formula; symmetry; case; method; result
cristobalite-type PNO; I212121, No. 24; +1% biaxial strain parallel to (010); WC; computed energy band gap 5.22 eV
PdCu5; P-62m, No. 189; -; PBEsol; enthalpy of formation -0.04 eV/atom